DFT results

| Crystal | System | Theory | net unpaired spin inside the atomic Voronoi polyhedron [electrons] |
|---|---|---|---|
| diamond cubic Si | Ru interstitial, charge -1, spin 1/2, about D2d symmetry, nucleus: Si with 4 Si at 2.35 to 2.36 Å, 5.94 Å from the atom with the most spin, mean of 4 alike | PBEsol on HSE06 geometries | 0.000 |